Calculated properties

the reaction Ru(EtCp)(dmpd)* → Ru(dmpd)* + (EtCp)* on Ru(10-15) precovered with 11.8 H per nm², 1.69 nm² cell, dmpd: 2,4-dimethylpentadienyl | RPBE//rev-vdW-DF2 (remark: the barrier may be far too high, as the path may not begin at the reactant's lowest pose; DFT didn't follow the whole path; the clean surface's value is doubtful) | change in transition-state energy from the clean surface, with both energies relative to the gas 3.12 eV
reaction AlH3(N(CH3)3)* → AlH3* + N(CH3)3* on Al/Ni-terminated NiAl(110) precovered with 3.0 Me-amd per nm², 1.64 nm² cell, Me-amd: N,N'-dimethylacetamidinate | optB88-vdW//rev-vdW-DF2 (remark: the same calculation in rev-vdW-DF2 missed its lab check on clean surfaces' barriers; getting through the layer probably has a higher barrier; it binds differently on the clean surface; the clean surface's cell may differ in width; the clean surface's value is doubtful) | change in transition-state energy from the clean surface, with both energies relative to the gas 1.37 eV
the reaction H2O2* → OOH* + H* on Mo(110) precovered with 12.5 CO per nm², 1.12 nm² cell | rev-vdW-DF2 (remark: this method missed its lab check on clean surfaces' barriers; the barrier may be far too high, as the path may not begin at the reactant's lowest pose; only an estimate, as no saddle converged; a reactant or product has no intact minimum; the clean surface's value is doubtful) | change in transition-state energy from the clean surface, with both energies relative to the gas 0.85 eV
dissociation of H$_{2}$O* into OH* and H* on the Si-terminated NiSi$_{2}$(111) surface precovered with 15.6 Si atoms/nm², in-plane cell area 1.15 nm² | RPBE//rev-vdW-DF2 (remark: the surface itself rearranges; it binds differently on the clean surface) | change in transition-state energy from the clean surface, with both energies relative to the gas 0.03 eV